crystal  case  theory  remark  adsorption energy relative to the isolated gas-phase atom (positive = exothermic) [eV]
single W adatom on α-cristobalite SiO2(101) with 4.9 F per nm²  without surface reaction  r2SCAN+rVV10  this method missed its lab check; rests on an intact structure that is metastable against reacting with the surface  0.26
single Au adatom on Si(111), with one CH3 on each top Si atom  without surface reaction  rev-vdW-DF2  the same calculation in r2SCAN+rVV10 missed its lab check; may include a change of the surface itself  0.43
a single In adatom on bare TiN(111), ending in Ti  unreacted with the surface  r2SCAN+rVV10  this method missed its lab check; the slab's magnetism may be an artefact  3.27